* •Ge≡Ge3 defect near the GeO2/Ge(111) interface, 0.8 Å on the germanium side of interface no. 2: HISS (remark: one site in one model; the same calculation in HSE06 failed its lab check on Si and SiC) Fermi energy relative to the Ge VBM at which charge states 0 and -1 are equally stable 0.45 eV